Computed values

Q: What does DFT (PBEsol) give for Na$_2$ZnSn$_4$Ge (sodium zinc tin germanide) in Cc (temperature: 300)?
A: The maximum directional κ$_{lat}$ at T = 300 K from the phonon BTE with PBEsol force constants is 0.82 W/(m·K), the average κ$_L$ at 300 K without isotope scattering (PBEsol, phonon BTE) is 0.78 W/(m·K), the relative contribution of four-phonon processes to the scattering of heat-carrying modes at 300 K, from the Boltzmann transport equation with the PBEsol functional is 18.0 %, the mean free path at which the normalised cumulative κ$_{ph}$ reaches 0.5 at 300 K in PBEsol BTE calculations is 29.7 nm, the a-axis lattice thermal conductivity at 300 K (BTE, PBEsol) is 0.82 W/(m·K) and the b-axis lattice thermal conductivity κ$_{lat}$ at 300 K (PBEsol, phonon BTE) is 0.80 W/(m·K).

Task: estimate the DFT (PBEsol) result for BaMgHgSb$_2$ (barium magnesium mercury antimonide) in Pnma (temperature: 300).
Answer: maximum directional κ$_{lat}$ at T = 300 K from the phonon BTE with PBEsol force constants 0.67 W/(m·K), average κ$_L$ at 300 K without isotope scattering (PBEsol, phonon BTE) 0.45 W/(m·K), relative contribution of four-phonon processes to the scattering of heat-carrying modes at 300 K, from the Boltzmann transport equation with the PBEsol functional 16.9 %, mean free path at which the normalised cumulative κ$_{ph}$ reaches 0.5 at 300 K in PBEsol BTE calculations 7.1 nm, a-axis lattice thermal conductivity at 300 K (BTE, PBEsol) 0.29 W/(m·K) and b-axis lattice thermal conductivity κ$_{lat}$ at 300 K (PBEsol, phonon BTE) 0.67 W/(m·K)

Q: What does DFT (PBEsol) give for Mg$_4$NiO$_5$ (magnesium nickel oxide) in R$\bar{3}$m (temperature: 300) (remark: without scattering by spins)?
A: The maximum directional κ$_{lat}$ at T = 300 K from the phonon BTE with PBEsol force constants is 22.60 W/(m·K), the average κ$_L$ at 300 K without isotope scattering (PBEsol, phonon BTE) is 20.22 W/(m·K), the a-axis lattice thermal conductivity at 300 K (BTE, PBEsol) is 22.60 W/(m·K), the b-axis lattice thermal conductivity κ$_{lat}$ at 300 K (PBEsol, phonon BTE) is 22.60 W/(m·K) and the κ$_L$ along the c axis at 300 K from the phonon BTE with PBEsol is 11.28 W/(m·K).

Q: What does DFT (PBEsol) give for Mg$_2$TiO$_3$ (magnesium titanium oxide) in P6$_3$/mmc (temperature: 300)?
A: The maximum directional κ$_{lat}$ at T = 300 K from the phonon BTE with PBEsol force constants is 45.03 W/(m·K), the average κ$_L$ at 300 K without isotope scattering (PBEsol, phonon BTE) is 45.82 W/(m·K), the relative contribution of four-phonon processes to the scattering of heat-carrying modes at 300 K, from the Boltzmann transport equation with the PBEsol functional is 7.4 %, the mean free path at which the normalised cumulative κ$_{ph}$ reaches 0.5 at 300 K in PBEsol BTE calculations is 28.4 nm, the a-axis lattice thermal conductivity at 300 K (BTE, PBEsol) is 45.03 W/(m·K) and the b-axis lattice thermal conductivity κ$_{lat}$ at 300 K (PBEsol, phonon BTE) is 45.03 W/(m·K).

Q: What does DFT (PBEsol) give for MgZr4N6 in C2/m (temperature: 300)?
A: The maximum directional κ$_{lat}$ at T = 300 K from the phonon BTE with PBEsol force constants is 7.44 W/(m·K), the average κ$_L$ at 300 K without isotope scattering (PBEsol, phonon BTE) is 6.11 W/(m·K), the relative contribution of four-phonon processes to the scattering of heat-carrying modes at 300 K, from the Boltzmann transport equation with the PBEsol functional is 19.4 %, the mean free path at which the normalised cumulative κ$_{ph}$ reaches 0.5 at 300 K in PBEsol BTE calculations is 33.6 nm, the a-axis lattice thermal conductivity at 300 K (BTE, PBEsol) is 6.77 W/(m·K) and the b-axis lattice thermal conductivity κ$_{lat}$ at 300 K (PBEsol, phonon BTE) is 4.18 W/(m·K).